Computed values

GaSbSr (R3, #146)
functional: PET-OMAD-S (machine-learned potential)
remark: without LO-TO splitting
highest phonon wavenumber at q = 0 (without LO–TO splitting): 216 cm^-1